Simulation summary

Formula  Symmetry  System  Functional  Remark  Result
Ca2AlGeAs  P-1  neutral Al vacancy, 30-atom cell  DFT-PBEsol  -  calculated E$_{gap}$ (HOMO-LUMO) 0.000 eV
Ti$_{3}$MoGe$_{8}$  Pm  -  DFT-r2SCAN  -  density of electronic states g(E) within roughly 0.4 eV on either side of the Fermi level 0.464 states/eV per atom; enthalpy of mixing ΔH$_{mix}$ from the Pnma end members TiGe$_{2}$ and MoGe$_{2}$ 59.74 meV per atom
In4Bi  C2/m  (010) surface, 7.0 Å film  DFT-HSE06  -  calculated band-gap energy 0.00 eV
(010)-oriented Ti$_{4}$Fe$_{2}$As$_{3}$ surface  Amm2  5.5 Å slab  r2SCAN+rVV10  doubtful  net magnetization 0.41 Bohr magnetons per atom
VSn2  P6222  (0001) surface, 4.9 Å film  HSE12  doubtful: it includes the strain energy of another functional's geometry  E$_{surf}$ 0.42 J m⁻²
W$_{3}$Si$_{5}$C$_{8}$  Pm  Ge$_{C}$ defect (site 7 of 8), 1 out of 16  BEEF-vdW  -  density of electronic states g(E) within roughly 0.4 eV on either side of the Fermi level 0.335 states/eV per atom
(001)-oriented MnP-type NiSi surface  Pnma  5.5 Å slab  DFT-r2SCAN  -  E$_{surf}$ 2.03 J m⁻²
Ti2WSi2  P4/mbm  -  AM05  -  ΔH$_{f}$ -0.75 eV atom⁻¹